| Compound | Symmetry | Case | Method | Remark | Result |
|---|---|---|---|---|---|
| Zr4TaNb3N8 | Amm2 | neutral N vacancy (next to 1 Nb, 1 Ta and 4 Zr), 32-atom cell | PBEsol | - | density of states within about 0.4 eV of the Fermi level 0.392 states/eV per atom |
| Ge<sub>3</sub>Si<sub>10</sub>Sn | R3m | - | r2SCAN | - | density of states within about 0.4 eV of the Fermi level 0.074 states/eV per atom |
| GdNi<sub>7</sub>O<sub>12</sub> | Im-3 | Zn atom occupying a Ni lattice site (Zn<sub>Ni</sub>) (6-fold site), 1/14 substitution | r2SCAN | - | density of states within about 0.4 eV of the Fermi level 0.282 states/eV per atom; spin polarisation near the Fermi level -5.58 %; net spin moment of the cell 25.91 μB; largest spin moment on one atom 6.754 μB |
| A15 V3Sb | Pm-3n | As substituting for Sb, 1 in 8 | MS0 | - | density of states within about 0.4 eV of the Fermi level 0.617 states/eV per atom |
| Ag<sub>2</sub>CaSr | Pmma | - | HSE06 | - | density of states within about 0.4 eV of the Fermi level 0.475 states/eV per atom |
| Cu<sub>3</sub>NiPt<sub>2</sub> | I4<sub>1</sub>/amd | - | PBEsol | - | density of states within about 0.4 eV of the Fermi level 0.944 states/eV per atom; shear modulus (Hill average) 65.99 GPa; Young's modulus (Hill average) 179.8 GPa; elastic constant C11 265.4 GPa; elastic constant C12 195.6 GPa; elastic constant C13 190.7 GPa |
| L12 Pt<sub>3</sub>Ti | Pm-3m | La atom occupying a Ti lattice site (La<sub>Ti</sub>), 1/8 substitution | HSE12s | - | density of states within about 0.4 eV of the Fermi level 0.208 states/eV per atom |
| Al<sub>13</sub>Co<sub>4</sub> | Pnnm | - | HSE06 | - | density of states within about 0.4 eV of the Fermi level 0.229 states/eV per atom |
| Y4C5 | Pbam | B substituting for C (site 1 of 3), 1 in 20 | r2SCAN+rVV10 | doubtful: the cells may differ in a second way, such as a distortion that only some of them made, so their differences needn't come from the stated change | density of states within about 0.4 eV of the Fermi level 0.331 states/eV per atom |
| AgCuGa | P-6m2 | In atom occupying a Ga lattice site (In<sub>Ga</sub>), 1/12 substitution | HSE06 | doubtful | density of states within about 0.4 eV of the Fermi level 0.243 states/eV per atom |
| B<sub>2</sub>CaLaNi<sub>6</sub>Pt<sub>2</sub> | P6/mmm | - | HSE06 | - | density of states within about 0.4 eV of the Fermi level 0.229 states/eV per atom |
| GeSi<sub>4</sub>Sn<sub>3</sub> | Pmm2 | neutral Ge monovacancy (V<sub>Ge</sub>), 32-site supercell | r2SCAN | - | density of states within about 0.4 eV of the Fermi level 0.191 states/eV per atom |
| AgCl<sub>6</sub>Mo | R-3 | - | PBEsol+SOC | - | density of states within about 0.4 eV of the Fermi level 0.500 states/eV per atom; largest spin moment on one atom 0.880 μB; largest orbital moment on one atom, in size 0.111 μB |
| As<sub>2</sub>Cu<sub>2</sub>LaSr | P-3m1 | - | optPBE-vdW | - | density of states within about 0.4 eV of the Fermi level 0.358 states/eV per atom |
| NiRh<sub>4</sub> | I4/mmm | - | AM05 | - | density of states within about 0.4 eV of the Fermi level 1.564 states/eV per atom |
| CMoNZr | P3 | Sn atom occupying a Zr lattice site (Sn<sub>Zr</sub>) (3-fold site), 1/9 substitution | HSE06 | - | density of states within about 0.4 eV of the Fermi level 0.296 states/eV per atom |
| Bi<sub>8</sub>La<sub>4</sub>Ni<sub>3</sub> | P-4m2 | Sn atom occupying a Bi lattice site (Sn<sub>Bi</sub>) (site 2 of 4), 1/16 substitution | GAM | - | density of states within about 0.4 eV of the Fermi level 0.788 states/eV per atom |
| La2Rh3CuGa4 | P-4m2 | In substituting for Ga (site 2 of 3), 1 in 16 | r2SCAN+SOC | - | density of states within about 0.4 eV of the Fermi level 0.653 states/eV per atom |
| MnNi<sub>4</sub>Pt<sub>4</sub> | I4/mmm | - | r2SCAN+rVV10 | - | density of states within about 0.4 eV of the Fermi level 0.960 states/eV per atom; spin polarisation near the Fermi level -42.80 %; largest spin moment on one atom 3.800 μB |
| SrScSb | P4/nmm | Ti substituting for Sc, 1 in 8 | HISS | - | density of states within about 0.4 eV of the Fermi level 0.395 states/eV per atom; spin polarisation near the Fermi level -15.00 %; net spin moment of the cell 3.07 μB; largest spin moment on one atom 2.023 μB |
| B2 AlFe | - | Mo atom occupying a Fe lattice site (Mo<sub>Fe</sub>), 1/16 substitution | PBEsol | - | density of states within about 0.4 eV of the Fermi level 1.198 states/eV per atom; spin polarisation near the Fermi level -49.67 %; net spin moment of the cell 11.71 μB; largest spin moment on one atom 1.027 μB |
| GaMg<sub>2</sub> | P6<sub>3</sub>/mmc | Li atom occupying a Mg lattice site (Li<sub>Mg</sub>), 1/36 substitution | r2SCAN | - | density of states within about 0.4 eV of the Fermi level 0.385 states/eV per atom |
| FeNbGe2 | P4/nmm | Ti substituting for Nb, 1 in 8 | r2SCAN | - | density of states within about 0.4 eV of the Fermi level 0.364 states/eV per atom; spin polarisation near the Fermi level -29.62 %; net spin moment of the cell 23.26 μB; largest spin moment on one atom 2.881 μB |
| Hf<sub>2</sub>N | P-3m1 | - | PBEsol | - | density of states within about 0.4 eV of the Fermi level 0.675 states/eV per atom; shear modulus (Hill average) 90.52 GPa; Young's modulus (Hill average) 233.3 GPa; elastic constant C11 360.1 GPa; elastic constant C12 76.41 GPa; elastic constant C13 105.6 GPa |